DFT (LDA) run on AsO₈VY₂ (space group I4̄m2) finished: bulk modulus K = 153 GPa
DFT-HSE06 run on BeZnCd2SeTe3 (space group Cm) finished: bulk modulus K = 47 GPa
PET-MAD-S 1.6 (machine-learned potential) run on VB3 (space group R-3m) finished: bulk modulus K = 246 GPa
SevenNet-0 (machine-learned potential) run on IrMgZn (space group Imma) finished: bulk modulus K = 105 GPa
DFT-PBEsol run on AlGa₃Ge₄Mn₄ (space group I4mm) finished: bulk modulus K = 136 GPa
MACE-MPA-0 (machine-learned potential) run on In₈Pt₆Si (space group R3̄) finished: bulk modulus K = 103 GPa
EAM (force field) run on CoPdTi₂ (space group P4/mmm) finished: bulk modulus K = 136 GPa
MEAM (force field) run on CoCu4 (space group R-3m) finished: bulk modulus K = 161 GPa
Stillinger-Weber (force field) run on CdS₃Te₂Zn₄ (space group Imm2) finished: bulk modulus K = 80 GPa
MACE-MPA-0 (machine-learned potential) run on LaRhNiAl2 (space group P4/nmm) finished: bulk modulus K = 83 GPa
DFT-r2SCAN run on BaCdCs₂HgS₄ (space group Cm) finished: bulk modulus K = 23 GPa
EAM (force field) run on TiNiAl2 (space group P3m1) finished: bulk modulus K = 80 GPa